Calculated properties

| formula | space group | case | functional | calculated band gap [eV] |
|---|---|---|---|---|
| PdPtTa2 | Cmmm, #65 | +1.5% biaxial strain in the (001) plane | BEEF-vdW | 0.0 |
| Zn4Ca2S5Se | P3m1, #156 | - | evGW0@r2SCAN | 2.9 |
| YPS | Fd-3m, #227 | - | r2SCAN0+SOC | 7.9 |
| Li3Hg2In3Te8 | P-4 | - | r2SCAN+rVV10+SOC | 0.9 |
| Ba2SrGa2AsP3 | Cm | - | MS1 | 0.3 |
| Ag4Sr3BaP2As2 | Cm, #8 | - | HSE | 0.6 |
| LaLiNBr | R3m, #160 | - | AM05 | 2.1 |
| Al2InBN4 | P-42m, #111 | +3.6% uniaxial strain along [001], other dimensions held | r²SCAN | 2.5 |